Calculated properties

crystal	space group	system	method	result
C16H10HgN4O2	P-1	under 1 GPa	r2SCAN+D4	calculated lowest direct band-gap energy E_dir 1.914 eV
Y2BiO2	I4/mmm	-	LAK	DOS near E_F (about ±0.2 eV) 0.114 states/eV per atom